DFT results

Q: What does DFT (r2SCAN) give for Ag at the Σ5(001) twist GB in fcc Cu (substitutional at Cu site, 1.56 solute atoms/nm²)?
A: The nearest-neighbor Ag-Cu distance (shortest) is 2.65 Å, the Bader charge of the Ag solute is -0.12 e and the change in grain boundary normal expansion with respect to the clean boundary is 0.06 Å.